Relaxed structures from a DFT study of the etch step *AsH2 + *AsH → *As + AsH3(g) (AsH3 forming from AsH2 and a neighbouring AsH; once the site has reacted with 3 HF) on bare GaAs(110)

They can include metastable forms, forms that only their symmetry keeps from distorting, and reference structures, such as a clean host or a free molecule. Many lattices were held, and may come from another functional. Learned potentials proposed many of the starting structures, and made any amorphous part.

A slab (29 As, 3 F and 30 Ga atoms), relaxed in r2SCAN+rVV10 with the first 24 atoms held:
62
Lattice="11.9803 0 0 0 11.2952 0 0 0 25" pbc="T T F"
As 1.997 1.584 6
As 5.99 1.583 6.001
As 9.984 1.584 6
As 1.997 7.231 6
As 5.99 7.231 6
As 9.984 7.231 6
Ga 0 0.397 6.671
Ga 3.993 0.396 6.671
Ga 7.987 0.396 6.671
Ga 0 6.044 6.671
Ga 3.993 6.044 6.671
Ga 7.987 6.044 6.671
Ga 1.996 2.787 8.159
Ga 5.99 2.787 8.159
Ga 9.984 2.787 8.159
As 0 4.211 8.239
As 3.993 4.21 8.239
As 7.987 4.21 8.239
Ga 1.997 8.434 8.158
Ga 5.99 8.434 8.159
Ga 9.984 8.434 8.158
As 0 9.858 8.238
As 3.993 9.858 8.238
As 7.987 9.858 8.238
Ga 3.961 0.001 10.237
As 1.98 1.429 10.231
As 5.992 1.387 10.177
As 9.981 1.437 10.233
Ga 11.978 5.645 10.241
Ga 7.998 5.678 10.223
As 2.002 7.064 10.233
As 9.993 7.105 10.243
Ga 8.008 11.274 10.238
Ga 11.967 11.284 10.25
Ga 4.011 5.617 10.273
As 5.984 7.094 10.257
Ga 6.09 2.868 12.092
As 0.024 4.206 12.228
As 8.053 4.264 12.231
As 3.991 9.864 12.206
As 7.957 9.907 12.24
Ga 1.996 2.737 12.319
Ga 10.01 2.786 12.308
As 4.017 4.154 12.308
Ga 1.987 8.418 12.3
Ga 9.952 8.467 12.326
As 11.962 9.883 12.27
Ga 5.997 8.438 12.36
F 6.487 1.555 13.455
Ga 0.001 6.049 13.793
Ga 4.013 6.058 13.827
Ga 7.98 6.092 13.821
Ga 11.847 0.438 13.852
Ga 7.978 0.299 14.002
Ga 3.303 11.062 14.168
As 1.876 1.637 14.525
As 9.897 1.686 14.497
As 1.994 7.236 14.473
As 5.988 7.262 14.525
As 9.993 7.252 14.479
F 7.067 10.983 15.39
F 3.606 10.051 15.58

A slab (29 As, 3 F and 30 Ga atoms), relaxed in r2SCAN+rVV10 with the first 24 atoms held:
62
Lattice="11.9803 0 0 0 11.2952 0 0 0 25" pbc="T T F"
As 1.997 1.584 6
As 5.99 1.583 6.001
As 9.984 1.584 6
As 1.997 7.231 6
As 5.99 7.231 6
As 9.984 7.231 6
Ga 0 0.397 6.671
Ga 3.993 0.396 6.671
Ga 7.987 0.396 6.671
Ga 0 6.044 6.671
Ga 3.993 6.044 6.671
Ga 7.987 6.044 6.671
Ga 1.996 2.787 8.159
Ga 5.99 2.787 8.159
Ga 9.984 2.787 8.159
As 0 4.211 8.239
As 3.993 4.21 8.239
As 7.987 4.21 8.239
Ga 1.997 8.434 8.158
Ga 5.99 8.434 8.159
Ga 9.984 8.434 8.158
As 0 9.858 8.238
As 3.993 9.858 8.238
As 7.987 9.858 8.238
Ga 3.972 0.002 10.215
Ga 11.969 0.005 10.242
As 5.993 1.385 10.179
Ga 11.972 5.635 10.237
Ga 7.997 5.666 10.232
As 1.986 7.066 10.224
As 5.987 7.096 10.247
As 9.996 7.087 10.226
Ga 8.015 11.28 10.242
As 1.987 1.449 10.26
As 9.981 1.453 10.259
Ga 3.996 5.644 10.252
Ga 6.011 2.771 12.175
As 11.946 4.223 12.245
As 7.993 4.257 12.23
As 3.997 9.792 12.169
As 8.02 9.876 12.227
As 11.978 9.865 12.24
Ga 1.969 2.835 12.336
As 4.002 4.221 12.263
Ga 1.973 8.4 12.296
Ga 9.981 8.428 12.304
Ga 9.958 2.769 12.381
Ga 6.063 8.428 12.354
F 7.214 1.664 13.264
F 4.845 1.547 13.371
Ga 3.506 0.286 13.635
Ga 11.911 0.377 13.843
Ga 4.012 6.076 13.809
Ga 7.993 6.078 13.808
Ga 11.976 6.064 13.81
Ga 8.164 0.189 14.046
As 1.999 7.249 14.479
As 5.999 7.26 14.516
As 9.991 7.263 14.488
As 1.849 1.643 14.553
As 10.025 1.608 14.572
F 6.99 10.991 15.29

A slab (29 As, 3 F and 30 Ga atoms), relaxed in r2SCAN+rVV10 with the first 24 atoms held:
62
Lattice="11.9803 0 0 0 11.2952 0 0 0 25" pbc="T T F"
As 1.997 1.584 6
As 5.99 1.583 6.001
As 9.984 1.584 6
As 1.997 7.231 6
As 5.99 7.231 6
As 9.984 7.231 6
Ga 0 0.397 6.671
Ga 3.993 0.396 6.671
Ga 7.987 0.396 6.671
Ga 0 6.044 6.671
Ga 3.993 6.044 6.671
Ga 7.987 6.044 6.671
Ga 1.996 2.787 8.159
Ga 5.99 2.787 8.159
Ga 9.984 2.787 8.159
As 0 4.211 8.239
As 3.993 4.21 8.239
As 7.987 4.21 8.239
Ga 1.997 8.434 8.158
Ga 5.99 8.434 8.159
Ga 9.984 8.434 8.158
As 0 9.858 8.238
As 3.993 9.858 8.238
As 7.987 9.858 8.238
As 1.973 1.439 10.237
As 5.984 1.38 10.176
As 9.992 1.442 10.238
Ga 0.001 5.638 10.247
Ga 8.004 5.689 10.217
As 2 7.066 10.239
As 9.999 7.108 10.246
Ga 3.941 11.292 10.237
Ga 8.011 11.29 10.222
Ga 4.002 5.618 10.271
As 5.984 7.095 10.254
Ga 11.974 11.274 10.255
Ga 6.103 2.916 12.042
As 8.076 4.275 12.221
As 3.939 9.862 12.213
As 7.949 9.853 12.218
Ga 10.036 2.791 12.319
As 4.004 4.14 12.297
As 0.045 4.214 12.254
Ga 1.929 8.438 12.299
Ga 10.017 8.472 12.335
As 11.964 9.938 12.273
Ga 1.988 2.694 12.369
Ga 5.926 8.437 12.356
F 6.614 1.537 13.405
Ga 8.213 0.445 13.661
Ga 3.997 6.041 13.807
Ga 0.001 6.072 13.816
Ga 8.001 6.098 13.815
Ga 3.609 0.039 14.098
Ga 11.922 0.16 14.231
As 9.986 1.708 14.527
As 5.982 7.241 14.503
As 2.01 7.251 14.471
As 9.993 7.273 14.5
As 1.918 1.63 14.563
F 5.012 11.12 15.166
F 11.894 10.255 15.565
